LDA run on tetragonal Sn3ZnO4 [P4mm] finished: hole mass (harmonic mean over directions) = 0.944 m_e
PBEsol run on rhombohedral AlSc3O6 [R3] (remark: doubtful) finished: hole mass (harmonic mean over directions) = 1.292 m_e
LAK run on TaSbO5 [I4mm], at 10 GPa (remark: doubtful) finished: hole mass (harmonic mean over directions) = 1.463 m_e
PBE run on chalcopyrite lithium selenogallate finished: hole mass (harmonic mean over directions) = 0.429 m_e, shear modulus (Hill average) = 17.93 GPa, Young's modulus (Hill average) = 46.08 GPa, elastic constant C11 = 51.40 GPa, elastic constant C12 = 22.68 GPa